Calculated properties

Calculations on Sc₂AsSb in R3̄m, #166 with SCAN (remark: doubtful: it includes the strain energy of another functional's geometry) yield a formation energy of -1.3 eV atom⁻¹.
With OFR2, we obtain for HfCuGa in P6̄2m, #189 a formation energy of -0.4 eV atom⁻¹.
With PET-OMat-S (machine-learned potential), we obtain for Zn₄Pd₆SnPb in C2/m, #12 a formation energy of -0.4 eV atom⁻¹.
Calculations on KRuF2Cl2 in P4/mmm with DFT-PBEsol yield a formation energy of -1.4 eV atom⁻¹.
With DFT-r2SCAN, we obtain for ZrTa₂Fe₃ in P4/mmm, #123 (spins ferromagnetic) a formation energy of 0.0 eV atom⁻¹.
With TM, we obtain for Au₅Ag in P6̄2m, #189 a formation energy of 0.0 eV atom⁻¹.
With r²SCAN+rVV10, we obtain for TiMnTe₄ in P3̄m1, #164 a formation energy of -0.6 eV atom⁻¹.
Calculations on HgZnSeTe in Pmn2₁, #31 with PET-OMAD-S (machine-learned potential) yield a formation energy of -0.3 eV atom⁻¹.
Calculations on TaNbRu₃Co₃ in P4̄m2, #115 with DFT-r2SCAN yield a formation energy of -0.1 eV atom⁻¹.
With DFT-HSE06, we obtain for In₅AlN₄P₂ in P3m1, #156 (remark: doubtful: it includes the strain energy of another functional's geometry) a formation energy of -0.1 eV atom⁻¹.
With PET-OMAD-S (machine-learned potential), we obtain for AgCuHgHfS₄ in I4̄, #82 a formation energy of -0.6 eV atom⁻¹.
With DFT-HSE06, we obtain for NiRu in Pm-3m (remark: doubtful: it includes the strain energy of another functional's geometry) a formation energy of 0.4 eV atom⁻¹.
With DFT-HSE06, we obtain for Pb₅SnSe₆ in C2/m, #12 a formation energy of -0.6 eV atom⁻¹.
Calculations on Pd₅AuC₂ in C2, #5 with DFT-r2SCAN yield a formation energy of 0.2 eV atom⁻¹.
With optPBE-vdW, we obtain for Ti₄RuPd in P4/mmm, #123 a formation energy of -0.5 eV atom⁻¹.
With DFT-PBEsol, we obtain for HgZn₆Se₇ in R3m, #160 a formation energy of -0.6 eV atom⁻¹.
Calculations on Mo2FePt9 in P4/mmm with BLYP (remark: doubtful: it includes the strain energy of another functional's geometry) yield a formation energy of -0.1 eV atom⁻¹.
Calculations on Hg₂ZnSSe₂ in Cmc2₁, #36 with PET-MAD-S 1.6 (machine-learned potential) yield a formation energy of -0.5 eV atom⁻¹.
With DFT-r2SCAN, we obtain for a two-dimensional crystal of WSnSeS₃ a formation energy of -0.3 eV atom⁻¹.
Calculations on Mn₃NbFe₂ in P4/mmm, #123 with SevenNet-0 (machine-learned potential) (remark: doubtful: it relaxed to a cell whose proportions differ from the given one's by over 8%) yield a formation energy of 0.0 eV atom⁻¹.
Calculations on K4AuI2Cl in Imma with DFT-r2SCAN yield a formation energy of -1.5 eV atom⁻¹.
With BEEF-vdW, we obtain for Cu₅Al₆ in Immm, #71 a formation energy of -0.1 eV atom⁻¹.
Calculations on CoFe₂Se₄ in C2/m, #12 with DFT-PBEsol yield a formation energy of -0.3 eV atom⁻¹.
Calculations on Ti₂CoVSi₂ in R3m, #160 with LAK (remark: doubtful: it includes the strain energy of another functional's geometry) yield a formation energy of -0.4 eV atom⁻¹.